Calculations on Pt3Cu7 in C2/m, no. 12 with hybrid DFT (HSE06) yield an electronic density of states near the Fermi level (within about 0.2 eV) of 0.236 states/eV per atom.

With hybrid DFT (HSE06), we obtain for BaPb2C2O6F2 in R-3m, no. 166 a theoretical band gap of 5.4 eV.

With DFT (r2SCAN), we obtain for a neutral tantalum vacancy (next to 8 Rh and 4 Ta) in Ta3IrRh2 in P4/mmm, no. 123 (supercell size: 24 atoms, reference: pure elements) an energy of formation of 2.1 eV.

With DFT (LDA), we obtain for a (110)-oriented Al2SiTe surface in I-42d, no. 122 (18.9 Å thick film) a theoretical band gap of 0.6 eV.

With DFT (r2SCAN), we obtain for Hf substituting for Ca in CaMg2Au2 in I4/mmm (1 in 5) an electronic density of states near the Fermi level (within about 0.4 eV) of 0.443 states/eV per atom.

Calculations on TiAl in P3m1, no. 156 with DFT (LDA) yield an electronic density of states near the Fermi level (within about 0.4 eV) of 0.897 states/eV per atom.

With HISS, we obtain for the (110) surface of SrCaMgAsSb in Cmc21 (8.7 Å film) a theoretical band gap of 1.4 eV.

Calculations on a (100)-oriented Rb2PdH4 surface in I4/mmm, no. 139 (15.0 Å thick film) with SOGGA (remark: doubtful: it includes the strain energy of another functional's geometry) yield a surface energy γ of 0.2 J m⁻².

With r²SCAN+rVV10, we obtain for MnNi2S6 in C2/m, no. 12 a mean interlayer spacing ⟨d⟩ of 5.549 Å.

Calculations on HfTi5Nb2N8 in I4/mmm, no. 139 with DFT (r2SCAN) yield a compression modulus of 298 GPa.

Calculations on LaZrSi in P4/nmm, no. 129 with SCAN+rVV10 yield a theoretical band gap of 0.0 eV.

Calculations on Al3Ga5P4As4 in P-1, no. 2 with PET-OMat-S (machine-learned potential) yield a compression modulus of 59 GPa.

Calculations on a (110)-oriented CoB surface in I41/amd, no. 141 (4.1 Å thick film) with DFT (r2SCAN) yield a work function of 5.3 eV.

Calculations on a zirconium-for-yttrium substitution in YPtCuGa2 in P4/nmm, no. 129 (1 out of 6) with vdW-DF2 (remark: doubtful: it includes the strain energy of another functional's geometry) yield an energy of substitution of 1.4 eV.

With DFT (r2SCAN), we obtain for a nitrogen-for-oxygen substitution (next to 2 Bi and 2 In) in In2BiO5 in C2/c, no. 15 (1 out of 20) a cell parameter a of 11.02 Å, a cell length b of 5.664 Å, a lattice parameter c of 7.677 Å, a ⟨d⟩ from the doped site to its 4 NNs of 2.237 Å and a change in average atomic volume of -0.797 %.

Calculations on Hf2Pt2S3Se5 in Cm, no. 8 with rVV10 (remark: without LO-TO splitting) yield a highest Γ-point phonon frequency of 359 cm⁻¹.

With DFT (LDA), we obtain for a thin film exposing the (0001) face of NiCu2Al2 (~10 Å thick, indexed on the ordered crystal's axes, outermost Al replaced by Mg) (remark: doubtful) a highest spin moment of any atom of 0.000 Bohr magnetons.

Calculations on a nickel-for-copper substitution in Sr2Pt4CuAl3 in P-4m2, no. 115 (1 out of 4) with DFT (r2SCAN) yield a cell parameter a of 4.333 Å, a lattice parameter c of 10.27 Å, a ⟨d⟩ from the doped site to its 4 NNs of 2.540 Å and a change in average atomic volume of -0.295 %.

Calculations on neutral boron at an interstitial site in CrMnRh6 in P-6m2, no. 187 (supercell size: 24 atoms, reference: pure elements) with hybrid DFT (HSE06) (remark: doubtful: it includes the strain energy of another functional's geometry) yield an energy of formation of 0.5 eV.

Calculations on CdSc2In in C2/m with DFT (PBEsol) yield a theoretical band gap of 0.0 eV.

With HSE06+D3(BJ), we obtain for a sheet of Zr2Sn3S3Se7 in Cm (2 layers) (remark: doubtful: this k-mesh is coarse for a metal) an E_vac − E_CBM of 5.9 eV.

With optB88-vdW, we obtain for a niobium-for-tin substitution in fluorite-type PtSn2 in Fm-3m, no. 225 (1 out of 16) (remark: doubtful) an energy of substitution of 0.0 eV.

With hybrid DFT (HSE06), we obtain for a (010)-oriented SrS2 surface in C2/c, no. 15 (9.0 Å thick film) a theoretical lowest direct band-gap energy E_dir of 2.579 eV.

With DFT (PBEsol), we obtain for an arsenic-for-germanium substitution (6-fold site) in titanite-type CaGe2O5 in C2/c, no. 15 (As doping level: 12.5%) a theoretical largest Eg near the Fermi energy of 1.869 eV and a theoretical energy separation between the highest filled and lowest empty states of 0.000 eV.